Crystal	Symmetry	Functional	Remark	E<sub>form</sub> [eV per atom]
ordered Mg<sub>0.2</sub>Cd<sub>0.8</sub>S	Imm2, No. 44	GGA-PBEsol	-	-0.80
CdSnPAs	R3m, No. 160	GGA-PBEsol	-	-0.05
YScAg	I4mm, No. 107	OFR2	-	-0.14
Nb<sub>4</sub>AuSiC<sub>2</sub>	P-6m2, No. 187	GGA-PBEsol	-	-0.55
MoCo5RhGa	Pmmm	DFT-LDA	doubtful: it includes the strain energy of another functional's geometry	-0.12
V<sub>2</sub>Ru<sub>3</sub>Cu	P4/mmm, No. 123	GGA-PBEsol	-	-0.15
K<sub>4</sub>InI<sub>5</sub>	I4/m, No. 87	GAM	doubtful: it includes the strain energy of another functional's geometry	-1.34
Hf<sub>2</sub>N<sub>2</sub>Se	P-3m1, No. 164	PET-MAD-S 1.6 (machine-learned potential)	-	-1.91
TiWAl	P6<sub>3</sub>/mmc, No. 194	rev-vdW-DF2	doubtful: it includes the strain energy of another functional's geometry	-0.19
Ga<sub>5</sub>AlSb<sub>6</sub>	P3m1, No. 156	SG4	doubtful: it includes the strain energy of another functional's geometry	-0.07
TiAl5	Cm	SevenNet-l3i5 (machine-learned potential)	-	-0.22
Sn<sub>3</sub>S	R-3c, No. 167	PET-OMat-S (machine-learned potential)	-	-0.02
Al<sub>5</sub>N<sub>4</sub>Sb	I-4m2, No. 119	r2SCAN meta-GGA	-	-1.06
Ba3Ca3Sr2Ta4O18	P-6	GGA-PBEsol	-	-3.06
Ga3AlBi3N	Pmm2	r2SCAN meta-GGA	-	-0.01
La<sub>3</sub>As<sub>2</sub>Sb	P-3m1, No. 164	SCAN	-	-1.65